Calculated properties

Task: estimate the PBEsol result for NiPdPtFe (space group Pmmm).
Answer: energy of formation -0.12 eV/atom

Task: estimate the PET-OMat-S (machine-learned potential) result for Al3B3N4As2 (space group P3m1) (remark: doubtful: it includes the strain energy of another functional's geometry).
Answer: energy of formation -0.10 eV/atom

Task: estimate the PBEsol result for AlTiO3 (space group R-3).
Answer: energy of formation -3.02 eV/atom

Q: What does SCAN give for Ni2PI (space group Pmn21) (remark: doubtful: it includes the strain energy of another functional's geometry)?
A: The energy of formation is -0.14 eV/atom.

Task: estimate the WC result for a sheet of AsSbSeTe2 (remark: doubtful: it includes the strain energy of another functional's geometry).
Answer: energy of formation -0.08 eV/atom

Task: estimate the LDA result for beta-NaFeO2-type MgSiN2.
Answer: energy of formation -1.53 eV/atom

Q: What does r2SCAN give for B2NAs (space group P-6m2) (remark: doubtful: it includes the strain energy of another functional's geometry)?
A: The energy of formation is 0.63 eV/atom.

Task: estimate the PBE result for HfGeO4 (space group P2_12_12) (remark: doubtful: it includes the strain energy of another functional's geometry).
Answer: energy of formation -2.50 eV/atom

Q: What does SCAN give for Sn2CGe (space group P3m1) (remark: doubtful: it includes the strain energy of another functional's geometry)?
A: The energy of formation is 0.72 eV/atom.

Q: What does rev-vdW-DF2 give for Ta2W2SeTe7 (space group Pm)?
A: The energy of formation is -0.24 eV/atom.

Q: What does PBEsol give for Mg2GeSiN4 (space group Pc)?
A: The energy of formation is -1.02 eV/atom.

Task: estimate the PET-OMat-S (machine-learned potential) result for SnCoCu2Se4 (space group C2).
Answer: energy of formation -0.24 eV/atom

Task: estimate the r2SCAN result for Nb4TaC5 (space group C2/m).
Answer: energy of formation -0.71 eV/atom

Q: What does PBE give for AlCo8Ta3 (space group C2/m)?
A: The energy of formation is -0.30 eV/atom.

Task: estimate the LDA result for WZn3S6 (space group Fm-3m) (remark: doubtful: it includes the strain energy of another functional's geometry).
Answer: energy of formation 0.22 eV/atom

Task: estimate the PBEsol result for L12 AuAg3 (space group Pm-3m).
Answer: energy of formation -0.05 eV/atom